Computed values

Formula & Space group & Case & Functional & Result \\
\hline
VNb$_2$Ba$_3$O$_9$ & P$\bar{3}$m1, trigonal & at a temperature of 600 K & r2SCAN+U & cubic force at classical thermal amplitudes (% of harmonic) 20; percentage contribution of four-phonon processes to the scattering of heat-carrying phonons 9; off-diagonal contribution to lattice thermal conductivity in percent 16 \\
Ta2N & P-31m & at 600 K & DFT-r2SCAN & cubic force at classical thermal amplitudes (% of harmonic) 17; percentage contribution of four-phonon processes to the scattering of heat-carrying phonons 16; off-diagonal contribution to lattice thermal conductivity in percent 1 \\
NdRbS$_2$ & R$\bar{3}$m, rhombohedral & at a temperature of 600 K & r2SCAN+rVV10 & cubic force at classical thermal amplitudes (% of harmonic) 30; percentage contribution of four-phonon processes to the scattering of heat-carrying phonons 17; off-diagonal contribution to lattice thermal conductivity in percent 6 \\
ZnMn2F6 & P42/mnm & at 300 K & r2SCAN+U & cubic force at classical thermal amplitudes (% of harmonic) 23; percentage contribution of four-phonon processes to the scattering of heat-carrying phonons 14; off-diagonal contribution to lattice thermal conductivity in percent 13 \\
promethium oxide (Pm$_2$O$_3$) & Ia$\bar{3}$, cubic & at a temperature of 600 K & DFT-r2SCAN & cubic force at classical thermal amplitudes (% of harmonic) 21; percentage contribution of four-phonon processes to the scattering of heat-carrying phonons 5; off-diagonal contribution to lattice thermal conductivity in percent 16 \\
Ca$_2$Ba$_3$Si$_2$N$_6$ & C2/c, monoclinic & at a temperature of 300 K & DFT-r2SCAN & cubic force at classical thermal amplitudes (% of harmonic) 15; percentage contribution of four-phonon processes to the scattering of heat-carrying phonons 7; off-diagonal contribution to lattice thermal conductivity in percent 11 \\
IrSb2 & P21/c & at 600 K & DFT-r2SCAN & cubic force at classical thermal amplitudes (% of harmonic) 18; percentage contribution of four-phonon processes to the scattering of heat-carrying phonons 6; off-diagonal contribution to lattice thermal conductivity in percent 1 \\
Cr$_2$CaSe$_4$ & P2/m, monoclinic & at a temperature of 600 K & DFT-r2SCAN & cubic force at classical thermal amplitudes (% of harmonic) 24; percentage contribution of four-phonon processes to the scattering of heat-carrying phonons 11; off-diagonal contribution to lattice thermal conductivity in percent 6 \\
niobium pentoxide (Nb$_2$O$_5$) & P2$_1$2$_1$2$_1$, orthorhombic & at a temperature of 600 K & DFT-r2SCAN & cubic force at classical thermal amplitudes (% of harmonic) 20; percentage contribution of four-phonon processes to the scattering of heat-carrying phonons 19; off-diagonal contribution to lattice thermal conductivity in percent 42 \\
Rb2AgVS4 & Fddd & at 300 K & r2SCAN+rVV10 & cubic force at classical thermal amplitudes (% of harmonic) 21; percentage contribution of four-phonon processes to the scattering of heat-carrying phonons 29; off-diagonal contribution to lattice thermal conductivity in percent 32 \\
AlIn$_2$FeO$_6$ & R3, rhombohedral & at a temperature of 300 K & r2SCAN+U & cubic force at classical thermal amplitudes (% of harmonic) 14; percentage contribution of four-phonon processes to the scattering of heat-carrying phonons 4; off-diagonal contribution to lattice thermal conductivity in percent 3 \\
Ca2Ta2O7 & Fd-3m & at 300 K & DFT-r2SCAN & cubic force at classical thermal amplitudes (% of harmonic) 15; percentage contribution of four-phonon processes to the scattering of heat-carrying phonons 17; off-diagonal contribution to lattice thermal conductivity in percent 19 \\
ordered CaSe$_{0.5}$S$_{0.5}$ & R$\bar{3}$m, rhombohedral & at a temperature of 300 K & DFT-r2SCAN & cubic force at classical thermal amplitudes (% of harmonic) 17; percentage contribution of four-phonon processes to the scattering of heat-carrying phonons 11; off-diagonal contribution to lattice thermal conductivity in percent 1 \\
NbAl$_3$Sr$_3$Si$_2$O$_{14}$ & P321, trigonal & at a temperature of 600 K & DFT-r2SCAN & cubic force at classical thermal amplitudes (% of harmonic) 20; percentage contribution of four-phonon processes to the scattering of heat-carrying phonons 24; off-diagonal contribution to lattice thermal conductivity in percent 47 \\
MnZnMg$_6$O$_8$ & P4/mmm, tetragonal & at a temperature of 600 K & r2SCAN+U & cubic force at classical thermal amplitudes (% of harmonic) 20; percentage contribution of four-phonon processes to the scattering of heat-carrying phonons 13 \\
B-type lutetium oxide & - & at a temperature of 300 K & DFT-r2SCAN & cubic force at classical thermal amplitudes (% of harmonic) 15; percentage contribution of four-phonon processes to the scattering of heat-carrying phonons 11; off-diagonal contribution to lattice thermal conductivity in percent 9 \\